Simulation summary

r2SCAN+rVV10 gives CePbLi2Cl8 (No. 2) an atomic volume of 27.0 Å³ per atom. r2SCAN shifted to the HSE06 gap+SOC gives PaCsH2F8 (No. 147) a direct optical absorption onset E_onset at 1 μm⁻¹ of 7.16 eV, a calculated optical absorption onset relative to Eg of 0.68 eV, a direct optical absorption onset E_onset at 10 μm⁻¹ of 7.91 eV, an optical absorption coefficient for vertical transitions at a wavelength of 589 nm of 0.00 per μm and an ideal solar cell efficiency η (thickness L = 0.5 μm, direct absorption) of 0.0 %. r²SCAN gives SrAu2Si (Cmcm) an interband part of Im ε(ω) at a photon energy of 0.5 eV of 35, an interband part of Im ε(ω) at a photon energy of 0.75 eV of 30, an interband part of Im ε(ω) at a photon energy of 1 eV of 29, an interband part of Im ε(ω) at a photon energy of 1.25 eV of 22, an interband part of Im ε(ω) at a photon energy of 1.5 eV of 18 and an interband part of Im ε(ω) at a photon energy of 2 eV of 13. r²SCAN gives FeLaN3 (No. 12) an average Bader volume of La of 21.5 Å3, an average Bader volume of Fe of 15.0 Å3 and an average Bader volume of N of 14.4 Å3. r²SCAN gives Y2Cu (Pnma) a formation enthalpy of -0.16 eV/atom. r²SCAN gives CaBa3 (No. 71) an elastic tensor component C11 of 15.6 GPa, an elastic tensor component C12 of 7.8 GPa, an elastic tensor component C13 of 8.0 GPa, an elastic tensor component C22 of 19.9 GPa, an elastic tensor component C23 of -0.3 GPa and an elastic tensor component C33 of 24.3 GPa. r²SCAN gives NbFeRuSn (F-43m) a N(EF) of 0.32 per eV per atom. r²SCAN predicts that V2AgO6 (No. 15) has an electron effective mass m* of 7.70 m0. r²SCAN predicts that Ti4GeC2Se (No. 187) has a shear modulus of elasticity of 119 GPa, a modulus of elasticity in tension of 289 GPa, a ν of 0.21, a crystal density of 5.69 g cm⁻³, a B of 166 GPa and a universal anisotropy of 0.04. r2SCAN+rVV10 predicts that WTe3SeBr (No. 2) has a Br NQCC (absolute value) of 203 MHz and a max. NQR freq. (Br) of 104 MHz. r²SCAN gives SnTi3 (No. 221) a N(EF) of 0.84 per eV per atom. r²SCAN predicts that Cu4RhNi (No. 123) has a Ni 3d PDOS at EF (states/eV/Ni atom) of 0.93, a Rh 4d PDOS at EF (states/eV/Rh atom) of 1.47 and a Cu 3d PDOS at EF (states/eV/Cu atom) of 0.16.